Cs2GeI6 (No. 225), ε_[110] = -1.2%, uniaxial by SevenNet-0 (machine-learned potential) (remark: without LO-TO splitting) -> top zone-centre optical mode 130 1/cm
In2NbSbO8 (No. 8) by PBEsol -> E_form -1.84 eV atom⁻¹